Simulation summary

crystal; space group; theory; result
ZrPt2Al4; Pnma; r2SCAN; "absorption cross section per unit volume of a small sphere in water from 400 to 700 nm 13 μm²/μm³; absorption cross section per unit volume of a small sphere in water from 700 to 1350 nm 6.1 μm²/μm³"
Tl2CuGeBr5; Cmc21; r2SCAN+rVV10; "shortest Cu–Br distance 2.44 angstrom; shortest Ge–Br distance 2.58 angstrom; shortest Tl–Br distance 3.16 angstrom"
Mg4InGa15; P4/mmm; r2SCAN; "n(In 5s) per atom summed over filled states 1.1; occupied In 5s band centre relative to E_F -4.72 eV; n(In 5p) per atom summed over filled states 1.7; occupied In 5p band centre relative to E_F -4.71 eV; n(Ga 4s) per atom summed over filled states 1.3; occupied Ga 4s band centre relative to E_F -5.56 eV"
TlAcUO6; P-31c; r2SCAN; enthalpy of formation -2.69 eV per atom
Fr2GeS4; C2/m; r2SCAN+rVV10; "closest S–S contact distance 2.08 angstrom; shortest Ge–S distance 2.14 angstrom; shortest Fr–S distance 3.57 angstrom"
BiMn4Se8; R-3m; r2SCAN+rVV10; "shortest Mn–Se distance 2.52 angstrom; shortest Bi–Se distance 2.87 angstrom"
CsRbMgSn; Amm2; r2SCAN; VB1–VB2 splitting 0.15 eV
Ti6MnAl3; P21/m; r2SCAN; enthalpy of formation -0.29 eV per atom
BaMnSe2; P21/c; r2SCAN+rVV10; "V_zz(Ba) 4.70 ×10²¹ V/m²; EFG asymmetry (Ba) 0.36; magnitude of C_Q(Ba) 26.8 MHz; maximum barium nuclear quadrupole resonance (NQR) frequency 13.7 MHz; V_zz(Mn) 3.48 ×10²¹ V/m²; EFG asymmetry (Mn) 0.88"
La5Pd5Au2; C2/m; r2SCAN; "plasma frequency 2.75 eV; root-mean-square Fermi velocity 3.23 ×10⁵ m/s; figure of merit ρ_0λ 22.8 ×10⁻¹⁶ Ω m²; minimum plasma energy ħω_p 2.31 eV; Drude plasma energy (maximum over directions) 3.07 eV; ρλ along the most favorable axis 19.4 ×10⁻¹⁶ Ω m²"
K2Cu2NpS4; C2/m; r2SCAN; enthalpy of formation -1.34 eV per atom
tetragonal Nd2MoO6; I41/acd; r2SCAN; volume 14.3 Å³ per atom